First-principles data

HISS predicts that an O vacancy plus added NH near the interface between amorphous SiO2 and the amorphous InGaZnO4 beneath it (at a depth of 1.2 Å in amorphous InGaZnO4 from interface 2) (remark: one site in one model; a metastable level in HSE06; the passivant doesn't stay bonded at the defect; the same calculation in HSE06 missed its lab check) has a transition level above valence band of amorphous InGaZnO4 (+2/+1) of 2.23 eV.